## TaMo5Rh2 in P-4m2, lattice fixed to that of TaV5Rh2
r2SCAN+SOC results
density of states within about 0.2 eV of the Fermi level: 1.011 states/eV per atom

## VMo3Ru4 in P-6m2
HSE06 results
density of states within about 0.2 eV of the Fermi level: 0.657 states/eV per atom
spin polarisation near the Fermi level: -4.08 %
largest spin moment on one atom: 1.465 μB

## TiRh2Al in Fm-3m
r²SCAN results
density of states within about 0.2 eV of the Fermi level: 0.759 states/eV per atom
mean Fermi velocity: 2.812 10⁵ m/s

## ScIn2Al in P4/mmm
PBEsol results
density of states within about 0.2 eV of the Fermi level: 0.458 states/eV per atom
shear modulus (Hill average): 38.29 GPa
Young's modulus (Hill average): 97.80 GPa
elastic constant C11: 127.5 GPa
elastic constant C12: 44.01 GPa
elastic constant C13: 47.93 GPa

## VFe2ZnN in P4/mmm
SCAN results
remark: not the ground state
density of states within about 0.2 eV of the Fermi level: 0.587 states/eV per atom
spin polarisation near the Fermi level: -62.45 %
largest spin moment on one atom: 2.563 μB

## Fe2Zn2Ge in P-3m1
LDA results
density of states within about 0.2 eV of the Fermi level: 0.741 states/eV per atom
spin polarisation near the Fermi level: -16.94 %
largest spin moment on one atom: 1.800 μB

## Sc2PdRh in P4/mmm
PBEsol results
density of states within about 0.2 eV of the Fermi level: 0.558 states/eV per atom
mean Fermi velocity: 5.283 10⁵ m/s
shear modulus (Hill average): 44.88 GPa
Young's modulus (Hill average): 121.3 GPa
elastic constant C11: 187.9 GPa
elastic constant C12: 104.3 GPa

## orthorhombic ruthenium diboride, -0.5% equibiaxial strain in (100)
HISS results
density of states within about 0.2 eV of the Fermi level: 0.103 states/eV per atom
energy relative to the unstrained cell: 0.986 meV/atom
mean in-plane stress, positive in tension: -3.627 GPa

## NbPt2 in Cmcm
r²SCAN results
density of states within about 0.2 eV of the Fermi level: 0.451 states/eV per atom
Drude plasma energy (mean over directions): 4.347 eV
resistivity times mean free path, ρλ (mean over directions): 14.68 10⁻¹⁶ Ω m²

## AuInTe2 in R3m
PBEsol+D3(BJ) results
density of states within about 0.2 eV of the Fermi level: 0.219 states/eV per atom
mean Fermi velocity: 4.706 10⁵ m/s

## Ag4Al in Immm
optPBE-vdW results
density of states within about 0.2 eV of the Fermi level: 0.264 states/eV per atom

## CaCu4Zn2 in I4/mmm
HISS results
density of states within about 0.2 eV of the Fermi level: 0.241 states/eV per atom

## Pt3Se4Te2 in P3m1, +1.6% strain applied along the [11-20] axis
HSE06+D3(BJ) results
density of states within about 0.2 eV of the Fermi level: 0.241 states/eV per atom
energy relative to the unstrained cell: 2.447 meV/atom
uniaxial stress, positive in tension: 2.427 GPa

## GeSiC in P3m1, at 12 gigapascals
HSE06 results
density of states within about 0.2 eV of the Fermi level: 0.164 states/eV per atom

## CaLa2Al2 in Cmmm
vdW-DF-C09 results
density of states within about 0.2 eV of the Fermi level: 1.312 states/eV per atom

## NbMoRuC in P-6m2
HSE06 results
density of states within about 0.2 eV of the Fermi level: 0.470 states/eV per atom